Formula  Symmetry  System  Method  Result
CrPS3Te  C2/m, No. 12  2D form, 1 layer  HSE06 hybrid DFT  ionization energy 6.59 eV
F4H5InNO  P-1, No. 2  neutral vacant fluorine site (site 4 of 4), 24-atom cell  r2SCAN meta-GGA  calculated widest gap near the Fermi level 3.364 eV; calculated gap between filled and empty levels 0.566 eV